crystal	symmetry	method	formation energy [eV per atom]
Cd3MgS3Se	R3m	PBEsol	-0.81